Computed values

O-covered TiN(111) (1 ML O in the sites the next N layer would occupy), 1/3 of the O carrying H, reaction Mo(PhEt)2 → MoC8H10(H)* + C8H10* (addition of the surface's O-H to its PhEt ligand and its Mo, with what it took from the surface in brackets, in which further bonds part too; Mo(PhEt)2 = bis(ethylbenzene)molybdenum), 1.62 nm² surface unit cell; r2SCAN+rVV10; lower bound on the magnitude of the imaginary vibrational frequency at the transition state 1358 cm^-1; ZPE correction to the transition-state energy, relative to the separated reactants -0.14 eV
clean W(110) surface, methoxo(methyl)bis(methylcyclopentadienyl)hafnium adsorbed on a full inhibitor layer of butanethiol (bound by BuSH → C4H9S* + ½ H2; 6.1 per nm²), less one molecule per cell,, 1.48 nm² surface unit cell; rev-vdW-DF2//r2SCAN+rVV10 (remark: not checked against measurements; the reference layer relaxed to a lower form); molecular E_ads, negative for exothermic adsorption -0.63 eV
hydroxyl-covered (1̄11) face of monoclinic-phase HfO₂ with 2.3 singly coordinated and 2.3 bridging OH species per nm², MoO2Cl2 adsorbed on a full inhibitor layer of butanethiol (bound by BuSH + OH* → C4H9S* + H2O; 3.8 per nm²), less one molecule per cell,, 1.31 nm² surface unit cell; rev-vdW-DF2//r2SCAN+rVV10 (remark: not checked against measurements); molecular E_ads, negative for exothermic adsorption -1.67 eV
amorphous SiO2 with 4.1 OH per nm², TiI4 adsorbed on a full inhibitor layer of (dimethylamino)trimethylsilane (bound by SiMe3(NMe2) + H* → SiC3H9* + C2H7N; 2.8 per nm²), 1.45 nm² cell, gas at 10 Pa; transition-state theory on optB88-vdW//r2SCAN+rVV10 (remark: not checked against measurements; one patch of a glass that a learned potential made; the slab has a lower form; with estimated vibrations); log10 θ_eq of the intact molecule at 400 °C, neglecting reactions -9.7